Simulation summary

## Fe-doped 2H-MoSe2 (P63/mmc) with 4.17% of Mo sites substituted (6.7×10²⁰ cm⁻³), bulk layered crystal, periodic array of neutral dopants, at the undoped r2SCAN+rVV10 lattice, site symmetry mm2, no spin-orbit coupling
LAK on r²SCAN+rVV10 geometries results
remark: not checked against measurements; another form is close in energy, and other methods may prefer it
magnetic moment per dopant atom: 2 Bohr magnetons
local magnetic moment of Fe: 2.14 Bohr magnetons
magnetic moment on the nearest neighbors of Fe: -0.26 Bohr magnetons

## InGaZnO4 (space group R3m) doped with 1.4×10²¹ cm⁻³ Pb on 11.1% of the Ga sites, crystal with Ga and Zn in separate layers, periodic array of neutral dopants, at the undoped r2SCAN lattice, no spin-orbit coupling
HSE06 on r²SCAN geometries results
remark: not checked against measurements
magnetic moment per dopant atom: 1 Bohr magnetons
local magnetic moment of Pb: 0.31 Bohr magnetons
magnetic moment on the nearest neighbors of Pb: 0.54 Bohr magnetons

## tin-doped InAlP2 (P-4m2) containing 6.8×10²⁰ cm⁻³ of substitutional Sn_In (6.25% of that sublattice), ordered alloy, periodic array of neutral dopants, at the undoped r2SCAN lattice, no spin-orbit coupling
TASK on r²SCAN geometries results
remark: not checked against measurements; its carriers are neither clearly free nor bound
magnetic moment per dopant atom: 0.83 Bohr magnetons
local magnetic moment of Sn: 0.13 Bohr magnetons
magnetic moment on the nearest neighbors of Sn: 0.24 Bohr magnetons

## 4H-SiC (P63mc) with Zn on 1.56% of the Si sites (7.6×10²⁰ cm⁻³), periodic array of neutral dopants, site beside 4 C (hexagonal), at the undoped r2SCAN lattice, site symmetry 3m, no spin-orbit coupling
r2SCAN meta-GGA results
remark: not checked against measurements; another form is close in energy, and other methods may prefer it
magnetic moment per dopant atom: 1.99 Bohr magnetons
local magnetic moment of Zn: 0.17 Bohr magnetons
magnetic moment on the nearest neighbors of Zn: 0.62 Bohr magnetons

## hexagonal AlN (P63mc) in which C substitutes for 1.39% of the Al (dopant concentration 6.7×10²⁰ cm⁻³), periodic array of neutral dopants, at the undoped r2SCAN lattice, site symmetry m, no spin-orbit coupling
LAK on r²SCAN geometries results
remark: not checked against measurements; another form is close in energy, and other methods may prefer it
magnetic moment per dopant atom: 1 Bohr magnetons
local magnetic moment of C: 0.47 Bohr magnetons
magnetic moment on the nearest neighbors of C: 0.00 Bohr magnetons

## zinc-doped cubic BN (space group F-43m), 1.56% B-site substitution, 1.3×10²¹ cm⁻³, periodic array of neutral dopants, at the undoped r2SCAN lattice, no spin-orbit coupling
TASK on r²SCAN geometries results
remark: not checked against measurements; its carriers are neither clearly free nor bound
magnetic moment per dopant atom: 0.98 Bohr magnetons
local magnetic moment of Zn: 0.12 Bohr magnetons
magnetic moment on the nearest neighbors of Zn: 0.38 Bohr magnetons

## hexagonal ZnO (P63mc) in which Ce substitutes for 2.08% of the Zn (dopant concentration 8.8×10²⁰ cm⁻³), periodic array of neutral dopants, at the undoped r2SCAN lattice, site symmetry m, no spin-orbit coupling
TASK on r²SCAN geometries results
remark: not checked against measurements; another form is close in energy, and other methods may prefer it; the relaxation didn't fully converge
magnetic moment per dopant atom: 1 Bohr magnetons
local magnetic moment of Ce: 0.89 Bohr magnetons
magnetic moment on the nearest neighbors of Ce: -0.05 Bohr magnetons

## cubic diamond (Fd-3m) with 1.56% substitution of C by Tl (dopant density 2.8×10²¹ cm⁻³), periodic array of neutral dopants, at the undoped r2SCAN lattice, no spin-orbit coupling
HSE06 on r²SCAN geometries results
remark: not checked against measurements
magnetic moment per dopant atom: 1 Bohr magnetons
local magnetic moment of Tl: 0.18 Bohr magnetons
magnetic moment on the nearest neighbors of Tl: 0.39 Bohr magnetons

## F-doped 2H-WS2 (P63/mmc) with 1% of S sites substituted (3.7×10²⁰ cm⁻³), bulk layered crystal, periodic array of neutral dopants, at the undoped r2SCAN+rVV10 lattice, site symmetry m, no spin-orbit coupling
TASK on r²SCAN+rVV10 geometries results
remark: not checked against measurements; another form is close in energy, and other methods may prefer it
magnetic moment per dopant atom: 1 Bohr magnetons
local magnetic moment of F: 0.04 Bohr magnetons
magnetic moment on the nearest neighbors of F: 0.81 Bohr magnetons